Simulation summary

| formula | space group | case | theory | result |
|---|---|---|---|---|
| HfMoO4 | I41/amd | (110) surface, 5.3 Å film | r2SCAN+D3(BJ)-ATM | net spin moment 0.33 μB/atom |
| Ti3CrN4 | R-3m | neutral Cr vacancy, 32-atom cell | DFT (PBEsol) | DOS near EF (about ±0.4 eV) 0.401 states/eV per atom; spin polarization near the Fermi level 2.53 %; total spin magnetic moment of the cell 5.785 Bohr magnetons; highest spin magnetic moment among all atomic sites 1.802 Bohr magnetons |